First-principles data

With r²SCAN, we obtain for SrPdAlSi2 (I-4m2, #119) a Sr-4d N(E_F) per eV per Sr atom of 0.30, a Pd-4d N(E_F) per eV per Pd atom of 0.18, an Al-3p N(E_F) per eV per Al atom of 0.084 and a Si-3p N(E_F) per eV per Si atom of 0.23.
Calculations on CaNi2GeAs (I4mm, #107) with r²SCAN yield an As 4s orbital occupancy per atom of 1.7, a centre of gravity of the occupied As 4s states with respect to the Fermi energy of -12.00 eV, an As 4p orbital occupancy per atom of 4.0 and a centre of gravity of the occupied As 4p states with respect to the Fermi energy of -4.20 eV.